Calculated properties

Formula; Space group; System; Method; Remark; ¹⁷⁷Hf Fermi contact hyperfine interaction [MHz]; Axial part (A∥ − A_iso)/2 of the ¹⁷⁷Hf hyperfine tensor [MHz]
cubic Y2O3; Ia-3; Hf on Y's site next to N on O's site, charge +1, spin 1/2, on the Y site with 6 O at a mean 2.28 Å, about C1 symmetry, nucleus: Hf with 5 O at 2.10 to 2.18 Å and 1 N at 2.14 Å, part of the defect, 2.14 Å from the atom with the most spin; hybrid DFT (HSE06); the isotropic part lacks core polarization; -30.6; -0.57